First-principles data

pyrite-type GeN2 (Pa-3), Be substituting for Ge, 1 in 16 by HSE06 -> computed width of the largest electronic gap close to EF 3.643 eV, computed ε(lowest unoccupied) − ε(highest occupied) 0.000 eV